{"compound": "MgPb4SSe4", "space_group": "I4mm", "system": "biaxially strained by +2.4% in the (110) plane, cell otherwise fixed", "method": "MACE-MPA-0 (machine-learned potential)", "strain energy [meV per atom]": 8.625, "half-trace of the in-plane stress tensor (compression negative) [GPa]": 1.786}